Si (space group Fd-3m), under a constant hydrostatic pressure of 4 GPa, in tension along [111], other stresses relaxed, stress and strain counted from the hydrostatic state
functional: r²SCAN
deformation enthalpy at 15% elongation: 237.6 meV/atom
deformation enthalpy at 17.5% elongation: 309.2 meV/atom
deformation enthalpy at 20% elongation: 383.0 meV/atom
deformation enthalpy at 22.5% elongation: 457.0 meV/atom
deformation enthalpy at 25% elongation: 529.2 meV/atom

WSi2 (space group I4/mmm), C11b structure, under a constant hydrostatic pressure of 8 GPa, in tension along [100], other stresses relaxed, stress and strain counted from the hydrostatic state
functional: r²SCAN
deformation enthalpy at 1% elongation: 1.8 meV/atom
deformation enthalpy at 2.5% elongation: 10.9 meV/atom
deformation enthalpy at 5% elongation: 41.5 meV/atom
deformation enthalpy at 7.5% elongation: 88.7 meV/atom
deformation enthalpy at 10% elongation: 150.0 meV/atom
deformation enthalpy at 12.5% elongation: 223.0 meV/atom